First-principles data

MnNbTe₄ [P2/m]
functional: r2SCAN+rVV10
Mn spin moment magnitude (with SOC): 3.83 Bohr magnetons
Nb spin moment magnitude (with SOC): 0.70 Bohr magnetons
total spin magnetic moment with spin-orbit coupling: 4.24 μB per formula unit

Ag₂Au₇Zn₂ [P1̄]
functional: r²SCAN
Ag 4d PDOS at EF (states/eV/Ag atom): 0.039
Au 5d PDOS at EF (states/eV/Au atom): 0.071
Zn 3d PDOS at EF (states/eV/Zn atom): 0.004